Calculated properties

[DFT-PBE] ordered Ge₀.₂₅Si₀.₇₅O₂ (No. 5): electron effective mass m* = 0.63 mₑ
[DFT-r2SCAN] vacancy-ordered double perovskite Rb₂SnBr₆ (No. 225), (001) biaxial strain, ε = -1.5%: electron effective mass m* = 0.35 mₑ
[PW91] BaCaHf2O6 (I4mm): electron effective mass m* = 0.59 mₑ
[DFT-PBE] HfTiO4 (P-4m2), at 6 GPa (remark: doubtful): electron effective mass m* = 1.08 mₑ
[DFT-PBEsol] Cs1 K1 Mg1 Se2 (No. 115), with the lattice vectors of CsKMgTe₂: electron effective mass m* = 0.26 mₑ
[DFT-PBEsol] Cd1 Mg2 O6 Zn3 (No. 8), [001] axis strained uniaxially by -2.25%: electron effective mass m* = 0.20 mₑ
[DFT-PBEsol] Ga2Al2PAs3 (Cm), +2% uniaxial strain along [100]: electron effective mass m* = 0.08 mₑ
[DFT-PBE] rock-salt LiCl, (110) biaxial strain, ε = +3%: electron effective mass m* = 0.47 mₑ
[DFT-r2SCAN] LiPSe2 (Cc), on the lattice of LiAsSe2 (remark: doubtful): electron effective mass m* = 0.39 mₑ
[mBJ] In2 La1 O6 Y1 (No. 156), at p = 9 GPa: electron effective mass m* = 0.48 mₑ
[DFT-PBEsol] ordered Cd₀.₂₅Hg₀.₂₅Zn₀.₅S (No. 8), (010) biaxial strain, ε = -3.6%: electron effective mass m* = 0.11 mₑ
[DFT-PBEsol] Ge1 Hf1 O8 Si2 (No. 44): electron effective mass m* = 0.37 mₑ
[RPBE] ordered NaTa₀.₅Nb₀.₅O₃ (No. 83): electron effective mass m* = 0.44 mₑ
[DFT (LDA)] Ge5SiN8 (I-4), +2.4% biaxial strain in the (001) plane, other dimensions held: electron effective mass m* = 0.24 mₑ
[r²SCAN+rVV10] In3 N8 Sc2 Y3 (No. 8): electron effective mass m* = 0.41 mₑ
[DFT-r2SCAN] Ge1 Ni2 O4 (No. 227), (001) biaxial strain, ε = +1.5% (remark: doubtful): electron effective mass m* = 0.35 mₑ
[DFT (LDA)] ordered InSe₀.₅S₀.₅ (No. 164): electron effective mass m* = 0.08 mₑ
[DFT-PBEsol] InGa5P3As3 (Cm): electron effective mass m* = 0.08 mₑ
[DFT (LDA)] ordered Ga₀.₅In₁.₅O₃ (No. 8): electron effective mass m* = 0.15 mₑ
[GFN1-xTB (tight binding)] ordered W₀.₅Mo₀.₅S₁.₅Se₀.₅ (No. 156), (0001) biaxial strain, ε = +2%: electron effective mass m* = 0.89 mₑ
[PBE+D3(BJ)] Ca2 Ge1 O4 (No. 14): electron effective mass m* = 0.44 mₑ
[vdW-DF-cx] SnSiO4 (C2), +1.5% biaxial strain in the (100) plane: electron effective mass m* = 0.68 mₑ
[SCAN] Al1 Ga1 In1 O6 Sc1 (No. 146): electron effective mass m* = 0.36 mₑ
[DFT-r2SCAN] LuVS4 (I41/amd), -2% uniaxial strain along [110]: electron effective mass m* = 0.61 mₑ